First-principles data

formula; symmetry; system; functional; remark; result
CrRhPd6; P4/mmm; -2% biaxial strain in the (110) plane; MACE-MPA-0 (machine-learned potential); -; "elastic strain energy 7.055 meV/atom; average in-plane normal stress (+ tensile, − compressive) -3.950 GPa"
hexagonal PtNi7; P-6m2; +1% uniaxial strain along [11-20]; MEAM (force field); -; "elastic strain energy 0.725 meV/atom; uniaxial tensile stress (negative in compression) 1.953 GPa"
B19 NbPt; -; +4.5% shear strain between [001] and [100]; SevenNet-0 (machine-learned potential); -; "elastic strain energy 4.037 meV/atom; σ_shear 1.699 GPa"
calcium ferrite-type CaAl2O4; -; -1.5% biaxial strain in the (001) plane; r2SCAN; -; "elastic strain energy 5.961 meV/atom; average in-plane normal stress (+ tensile, − compressive) -6.625 GPa"
tetragonal GeS2; I-42d; +2% biaxial strain in the (100) plane; r2SCAN; -; "elastic strain energy 3.647 meV/atom; average in-plane normal stress (+ tensile, − compressive) 1.168 GPa"
Pb4SSe2Te; C2/m; -0.75% biaxial strain in the (001) plane; PBEsol; -; "elastic strain energy 1.031 meV/atom; average in-plane normal stress (+ tensile, − compressive) -0.744 GPa"
orthorhombic Pb2SnS3; Amm2; -1% uniaxial strain along [001]; rev-vdW-DF2; -; "elastic strain energy 0.497 meV/atom; uniaxial tensile stress (negative in compression) -0.565 GPa"
BaSr3O8; Fmmm; -2% uniaxial strain along [001]; vdW-DF; -; "elastic strain energy 4.351 meV/atom; uniaxial tensile stress (negative in compression) -3.652 GPa"
L21 MnCo2Ge; -; -2% biaxial strain in the (111) plane; HISS; doubtful; "elastic strain energy 6.404 meV/atom; average in-plane normal stress (+ tensile, − compressive) -2.945 GPa"
A15 Nb3Ge; Pm-3n; -1.5% biaxial strain in the (111) plane; PET-MAD-S 1.6 (machine-learned potential); -; "elastic strain energy 5.538 meV/atom; average in-plane normal stress (+ tensile, − compressive) -3.475 GPa"
MgZrF6; P4/mmm; +2.4% biaxial strain in the (001) plane, other dimensions held; LDA; -; "elastic strain energy 15.27 meV/atom; average in-plane normal stress (+ tensile, − compressive) 5.952 GPa"
monoclinic Nb2TaV2Al; C2/m; +3% shear strain between [001] and [010]; PET-MAD-S 1.6 (machine-learned potential); -; "elastic strain energy 3.010 meV/atom; σ_shear 1.883 GPa"
rhombohedral Au2AgIn2Sn; R3m; -1.2% biaxial strain in the (0001) plane; PBEsol; doubtful; elastic strain energy 2.031 meV/atom
rhombohedral SrLa2SnO6; R3; -1% biaxial strain in the (0001) plane; MACE-MPA-0 (machine-learned potential); -; "elastic strain energy 2.280 meV/atom; average in-plane normal stress (+ tensile, − compressive) -2.255 GPa"
orthorhombic Ga3AlP2As2; Fmm2; +0.5% biaxial strain in the (100) plane; r2SCAN; -; "elastic strain energy 0.541 meV/atom; average in-plane normal stress (+ tensile, − compressive) 0.888 GPa"
triclinic TaNb3P8; P1; +1.2% biaxial strain in the (001) plane; r2SCAN; -; "elastic strain energy 4.271 meV/atom; average in-plane normal stress (+ tensile, − compressive) 3.650 GPa"